Computed values

Within ωB97X-D3(BJ), the transition state of the gas-phase protolysis Ru(Me-amd)2(CO)2 + H2O2 → Ru(Me-amd)(OOH)(CO)2 + HMe-amd (singlet path; HMe-amd: N,N'-dimethylacetamidine, Me-amd: N,N'-dimethylacetamidinate) is found to have a length of the Ru-N bond being cleaved of 2.08 angstrom, a Mayer bond order (MBO) of the Ru–N bond being broken of 0.69, a length of the H-O bond being cleaved of 1.03 angstrom, a Mayer bond order (MBO) of the H–O bond being broken of 0.84, a forming Ru–O bond length of 2.86 angstrom and a Mayer bond order of the forming Ru-O bond of 0.12.